A neutral missing magnesium atom (next to 2 Al and 10 Mg) in Mg14CuAl in P-6m2, hexagonal (48-atom cell) was studied in PBEsol+D3(BJ), where its mean density of states in a window of roughly ±0.4 eV centred on E_F equals 0.371 states/eV per atom. A neutral Rh vacancy (4-fold site) in Y2Rh3GaGe4 in P-4m2 (30-atom cell) was studied in GGA-PBEsol, where its mean density of states in a window of roughly ±0.4 eV centred on E_F equals 0.457 states/eV per atom. The neutral nitrogen interstitial in MnPt5P in P4/mmm, tetragonal (28-atom cell) was studied in GGA-PBEsol, where its mean density of states in a window of roughly ±0.4 eV centred on E_F equals 0.426 states/eV per atom, its degree of spin polarisation around E_F equals 17.81 %, its M_tot per cell equals 17.12 μB and its maximum local spin moment equals 3.912 μB. Within r²SCAN, silver on the mercury site in Cu2HgSnS2Te2 in Fmm2, orthorhombic (1 in 4) is found to have a mean density of states in a window of roughly ±0.4 eV centred on E_F of 0.286 states/eV per atom. Within r²SCAN+D3(BJ)-ATM+SOC, a neutral missing yttrium atom in YScInAl in F-43m, cubic (32-atom cell) is found to have a mean density of states in a window of roughly ±0.4 eV centred on E_F of 0.557 states/eV per atom. Ni2AgIn in P-3m1, trigonal was studied in HSEsol, where its mean density of states in a window of roughly ±0.4 eV centred on E_F equals 0.455 states/eV per atom. Within GGA-PBEsol, ScPtAl in Pnma, orthorhombic is found to have a mean density of states in a window of roughly ±0.4 eV centred on E_F of 0.520 states/eV per atom. Within rVV10, antimony on the selenium site (site 8 of 9) in Nb4MoSSe9 in R3m, rhombohedral (11.1% Sb) is found to have a mean density of states in a window of roughly ±0.4 eV centred on E_F of 0.599 states/eV per atom, a degree of spin polarisation around E_F of -0.76 % and a maximum local spin moment of 0.176 μB. Within TASK, TaNb2WS8 in Imm2, orthorhombic is found to have a mean density of states in a window of roughly ±0.4 eV centred on E_F of 0.496 states/eV per atom. Within GGA-PBEsol, La5Ir2Sn in Fmmm, orthorhombic is found to have a mean density of states in a window of roughly ±0.4 eV centred on E_F of 0.939 states/eV per atom. Within LDA, a neutral Ni vacancy in NpNi2Si2 in I4/mmm (40-atom cell) is found to have a mean density of states in a window of roughly ±0.4 eV centred on E_F of 1.748 states/eV per atom, a M_tot per cell of 0.001 μB and a maximum local spin moment of 3.143 μB. Germanium on the silicon site in Sr2RuRhSi2 in P-4m2, tetragonal (6.25% Ge) was studied in HSE (remark: doubtful: it relaxed to a cell whose proportions differ from the given one's by over 8%), where its mean density of states in a window of roughly ±0.4 eV centred on E_F equals 0.443 states/eV per atom. Within GGA-PBEsol, antimony on the silicon site in Sc2AlSi2 in C2/m, monoclinic (1 in 12) is found to have a mean density of states in a window of roughly ±0.4 eV centred on E_F of 0.452 states/eV per atom. Ti5Si3 in P63/mcm was studied in r²SCAN, where its mean density of states in a window of roughly ±0.4 eV centred on E_F equals 0.633 states/eV per atom. Be substituting for Si in Fe3Si in Fm-3m (1 in 8) was studied in r²SCAN+rVV10, where its mean density of states in a window of roughly ±0.4 eV centred on E_F equals 0.739 states/eV per atom, its degree of spin polarisation around E_F equals -42.68 % and its maximum local spin moment equals 2.649 μB. A neutral Ti vacancy (site 2 of 2) in Ti3TaNb2Ru6 in P-3m1 (36-atom cell) was studied in HSE, where its mean density of states in a window of roughly ±0.4 eV centred on E_F equals 0.403 states/eV per atom. Within EV93, a neutral missing platinum atom in Ti6PtSn in Pm-3, cubic (32-atom cell) is found to have a mean density of states in a window of roughly ±0.4 eV centred on E_F of 1.252 states/eV per atom. Nb3B2 in P4/mbm was studied in HSE, where its mean density of states in a window of roughly ±0.4 eV centred on E_F equals 0.232 states/eV per atom. Within r²SCAN, a neutral missing silicon atom in AuCu2SiS4 in I-42m, tetragonal (32-atom cell) (remark: doubtful: the average over energy may be far from the value at the Fermi level itself, and can even change the other way) is found to have a mean density of states in a window of roughly ±0.4 eV centred on E_F of 0.592 states/eV per atom. Gold on the ruthenium site in ScHfRuNi in F-43m, cubic (1 in 8) was studied in r²SCAN+rVV10, where its mean density of states in a window of roughly ±0.4 eV centred on E_F equals 0.663 states/eV per atom. Within GGA-PBEsol, Fe2Pt5Ni5 in C2/m, monoclinic is found to have a mean density of states in a window of roughly ±0.4 eV centred on E_F of 1.204 states/eV per atom, a degree of spin polarisation around E_F of -30.39 % and a maximum local spin moment of 2.941 μB. Zr3Pd3Zn2Al in Cm, monoclinic was studied in GGA-PBEsol, where its mean density of states in a window of roughly ±0.4 eV centred on E_F equals 0.674 states/eV per atom. Within LDA, gallium on the zinc site in CePd2Zn3 in P6/mmm, hexagonal (1 in 18) is found to have a mean density of states in a window of roughly ±0.4 eV centred on E_F of 1.930 states/eV per atom, a degree of spin polarisation around E_F of 35.78 %, a M_tot per cell of 3.76 μB and a maximum local spin moment of 0.526 μB. A neutral missing ytterbium atom in YbCu4In in F-43m, cubic (24-atom cell) was studied in r²SCAN (remark: doubtful: the average over energy may be far from the value at the Fermi level itself, and can even change the other way), where its mean density of states in a window of roughly ±0.4 eV centred on E_F equals 1.509 states/eV per atom. Within vdW-DF3-opt1, MgTiTa in P4/nmm is found to have a mean density of states in a window of roughly ±0.4 eV centred on E_F of 1.009 states/eV per atom, an arithmetic mean of the Voigt and Reuss shear moduli of 43.09 GPa, a Hill-averaged Young's modulus of 110.1 GPa, a C11 of 145.3 GPa, a C12 of 67.03 GPa and a C13 of 66.00 GPa. Mg substituting for Ag in La4AgZn3 in P4/mmm (1 in 4) was studied in r²SCAN+D3(BJ)-ATM+SOC, where its mean density of states in a window of roughly ±0.4 eV centred on E_F equals 0.901 states/eV per atom. Within HSE, neutral titanium on the zirconium site (site 2 of 2) in HfZr2Ti2N5 in I4mm, tetragonal (50-atom cell) is found to have a mean density of states in a window of roughly ±0.4 eV centred on E_F of 0.336 states/eV per atom. Ta substituting for Hf (9-fold site) in Hf3CuGa3 in C2/m (16.7% Ta) was studied in GGA-PBEsol, where its mean density of states in a window of roughly ±0.4 eV centred on E_F equals 0.548 states/eV per atom. Within r²SCAN, the neutral hydrogen interstitial in BaAu2GaAl in I-4m2, tetragonal (25-atom cell) is found to have a mean density of states in a window of roughly ±0.4 eV centred on E_F of 0.458 states/eV per atom. Within EV93, the neutral hydrogen interstitial in LuCo3B2 in P6/mmm, hexagonal (36-atom cell) is found to have a mean density of states in a window of roughly ±0.4 eV centred on E_F of 0.566 states/eV per atom. Neutral aluminum on the gold site (next to 4 Al, 6 Au, 3 Mg and 1 Sc) in MgScAu4Al2 in R-3m, rhombohedral (32-atom cell) was studied in LDA, where its mean density of states in a window of roughly ±0.4 eV centred on E_F equals 0.380 states/eV per atom. Sr2Pt4Ga3Si in C222 was studied in optB88-vdW, where its mean density of states in a window of roughly ±0.4 eV centred on E_F equals 0.446 states/eV per atom.